DFT results

Formula, Space group, System, Theory, Remark, Result, experiment
rhombohedral ScAl3O6, R3, -, DFT-PBEsol, -, lattice constant a 4.918 Å; lattice constant c 13.22 Å, -
WS2, -, "neutral S on the W site (S_{W}) in a sheet, cell size N_atoms = 36", hybrid DFT (HSE06), -, electron affinity 4.73 eV, -
monoclinic ordered GaSe0.75S0.25, Cm, "sheet, number of layers: 1", r2SCAN+D3(BJ), -, mean distance to the nearest neighbour 2.407 Å; height between the outermost atoms 4.798 Å; lattice constant a 3.708 Å; lattice constant b 6.418 Å, -
HfZrO4, Pc, "(010) surface, 10.0 Å film", HSE06@PBE, -, calculated band gap 5.33 eV, -
trigonal ordered In0.5Ga0.25Al0.25N, P3m1, "(11-20) surface, 5.1 Å slab", TPSS, doubtful: it includes the strain energy of another functional's geometry, surface energy 1.43 J/m2, -
monoclinic Hf2MnAs2, Cm, -, SevenNet-l3i5 (machine-learned potential), -, shear modulus (Hill average) 35.16 GPa; Young's modulus (Hill average) 92.82 GPa; highest zone-centre vibration of the computed cell 258.9 cm⁻¹; energy of mixing from Mn3As2 and Hf3As2 in the C2/m structure -80.10 meV/atom; Poisson's ratio (Hill average) 0.320; longitudinal speed of sound in a polycrystal 3.539 km/s, -
hexagonal ordered W0.5Mo0.5O2, P-6m2, -, PBE0, -, calculated widest gap near the Fermi level 1.625 eV; calculated gap between filled and empty levels 1.625 eV, -
rhombohedral ordered Ba0.5Sr0.5F2, R-3m, "substitutional Ca impurity at the Sr site (Ca_{Sr}), 1/4 substitution", optB88-vdW, doubtful: it includes the strain energy of another functional's geometry, substitution energy 0.30 eV, -
AlN, -, "(001) film, t ≈ 8 Å, outermost Al atoms replaced with In", revPBE, -, calculated band gap 0.00 eV, -
rhombohedral MgZrO3, R-3, -, DFT-PBE, -, mean electronic relative permittivity 4.102; long-wavelength refractive index (mean over directions) 2.025; birefringence (extraordinary less ordinary index) -0.178, -
rhombohedral WSiC2, R3m, "(11-20) surface, 7.8 Å slab", DFT-PBE, -, density of states within about 0.2 eV of the Fermi level 0.415 states/eV per atom, -
orthorhombic CoNiPtSi6, Imm2, -, PW91, -, volume 14.2 Å³/atom, -
trigonal FeCo2, P-3m1, "(0001) surface, 6.2 Å slab", DFT-PBE, -, magnetic moment 2.00 μB/atom, -
zinc-blende MgSe, -, -, GLLB-SC, -, calculated band gap 5.03 eV, "band gap 4.05 eV (zinc blende, 300 K)"
GeSi5, P-3m1, "In substituting for Ge, 1 in 8", DFT-PBEsol, -, substitution energy 1.17 eV, -
tetragonal PtInAl, I-4m2, "substitutional Ag impurity at the Pt site (Ag_{Pt}), biaxial ε∥ = +3.6% on (001), 12.5% Ag", DFT-PBE, -, density of states within about 0.4 eV of the Fermi level 0.389 states/eV per atom, -